Calculated properties

PBEsol run on monoclinic Hf₂Nb₂B₃ (C2/m, no. 12) finished: average DOS within approximately ±0.2 eV of the Fermi level = 0.477 states/eV per atom
optPBE-vdW run on rhombohedral NaRuBiSbO₆ (R3, no. 146), +2.4% biaxial strain in the (0001) plane, other dimensions held finished: average DOS within approximately ±0.2 eV of the Fermi level = 0.486 states/eV per atom, near-EF spin polarization = -99.18 %, maximum atom-resolved spin moment = 0.800 Bohr magnetons
LAK run on hexagonal Hf₄MgN₂Te (P-6m2, no. 187) finished: average DOS within approximately ±0.2 eV of the Fermi level = 0.425 states/eV per atom
PBEsol run on Ta (Cccm) finished: average DOS within approximately ±0.2 eV of the Fermi level = 0.831 states/eV per atom
BEEF-vdW run on monoclinic Ru₃NiGe₄ (Pm, no. 6) finished: average DOS within approximately ±0.2 eV of the Fermi level = 0.496 states/eV per atom
PBEsol run on Fe3CoPdMn (P3m1), at 20 GPa finished: average DOS within approximately ±0.2 eV of the Fermi level = 1.274 states/eV per atom, near-EF spin polarization = 1.00 %, maximum atom-resolved spin moment = 2.240 Bohr magnetons
MVS run on hexagonal Mg₂CoSn (P6₃/mmc, no. 194), -0.5% biaxial strain in the (0001) plane finished: average DOS within approximately ±0.2 eV of the Fermi level = 0.491 states/eV per atom
r²SCAN run on monoclinic Fe₂Pt₃Cu₂ (C2/m, no. 12) finished: average DOS within approximately ±0.2 eV of the Fermi level = 0.662 states/eV per atom, near-EF spin polarization = -53.15 %, maximum atom-resolved spin moment = 3.229 Bohr magnetons
SOGGA run on tetragonal NbFeGa₅ (P4/mmm, no. 123) finished: average DOS within approximately ±0.2 eV of the Fermi level = 0.502 states/eV per atom
r2SCAN+SOC run on Hg2CdTe3 (I4/mmm) finished: average DOS within approximately ±0.2 eV of the Fermi level = 0.473 states/eV per atom
HSE06 run on tetragonal Be₂SnPbSb₄ (I-4, no. 82) finished: average DOS within approximately ±0.2 eV of the Fermi level = 0.023 states/eV per atom
LDA run on cubic Ir₂ZnGa (Fm-3m, no. 225) finished: average DOS within approximately ±0.2 eV of the Fermi level = 0.236 states/eV per atom, average Fermi velocity = 9.867 10⁵ m/s
AM05 run on SrPdNiZn5 (Imm2) finished: average DOS within approximately ±0.2 eV of the Fermi level = 0.461 states/eV per atom
PBEsol run on orthorhombic RuIrO₄ (Cmmm, no. 65), +3% uniaxial strain along [010], other dimensions held finished: average DOS within approximately ±0.2 eV of the Fermi level = 0.500 states/eV per atom, strain-induced change in total energy = 13.53 meV atom⁻¹, uniaxial normal stress (compression negative) = 13.82 GPa
r²SCAN run on monoclinic In₂Se (C2/m, no. 12), -2.4% biaxial strain in the (100) plane finished: average DOS within approximately ±0.2 eV of the Fermi level = 0.205 states/eV per atom
PBEsol run on tetragonal Pd₅InSb (P4/mmm, no. 123) finished: average DOS within approximately ±0.2 eV of the Fermi level = 0.191 states/eV per atom
OFR2 run on orthorhombic Ag₅Au₂SnSb (Imm2, no. 44) finished: average DOS within approximately ±0.2 eV of the Fermi level = 0.294 states/eV per atom
HSE06 run on tetragonal Fe₆InGe (P4/mmm, no. 123) (remark: doubtful: it relaxed to a cell whose proportions differ from the given one's by over 8%) finished: average DOS within approximately ±0.2 eV of the Fermi level = 0.347 states/eV per atom, near-EF spin polarization = -24.60 %, maximum atom-resolved spin moment = 3.075 Bohr magnetons
PBEsol run on orthorhombic HfSc₂Pt₂Ag₃ (Amm2, no. 38) finished: average DOS within approximately ±0.2 eV of the Fermi level = 0.586 states/eV per atom
OFR2 run on AgTl5 (P4/mmm), on the lattice of AgIn5 finished: average DOS within approximately ±0.2 eV of the Fermi level = 0.442 states/eV per atom
LDA (VWN) run on orthorhombic Ti₂TaAl₃ (Cmmm, no. 65) finished: average DOS within approximately ±0.2 eV of the Fermi level = 0.687 states/eV per atom
PBEsol+SOC run on UIr2Ge2 (I4/mmm), +3% biaxial strain in the (001) plane, other dimensions held (remark: not the ground state; doubtful) finished: average DOS within approximately ±0.2 eV of the Fermi level = 1.499 states/eV per atom, maximum atom-resolved spin moment = 1.624 Bohr magnetons, maximum absolute site-resolved orbital moment m_orb = 2.764 Bohr magnetons
r²SCAN run on orthorhombic CoPt₃Ti₃Al (C222, no. 21) finished: average DOS within approximately ±0.2 eV of the Fermi level = 0.652 states/eV per atom
SCAN run on tetragonal ordered Hf₀.₅Ti₂.₅Ga₂ (P4/m, no. 83) finished: average DOS within approximately ±0.2 eV of the Fermi level = 1.045 states/eV per atom